{"compound": "ordered Ba₀.₂₅Sr₀.₇₅Se₀.₂₅Te₀.₇₅", "space_group": "No. 38", "method": "HSEsol", "remark": "doubtful: it includes the strain energy of another functional's geometry", "ΔE_mix vs. Cmmm Ba₄SeTe₃ and Cmmm Sr₄SeTe₃ [meV per atom]": 5.115}